DFT results

crystal & symmetry & system & functional & electronic density of states near the Fermi level (within about 0.2 eV) [states/eV per atom] & spin polarization near EF [%] & maximum local spin moment [μ_B] \\
\hline
(10-10) Fe3Al2Ge surface & #194 & 4.2 Å film & PBEsol & 1.083 & -53.87 & 2.493 \\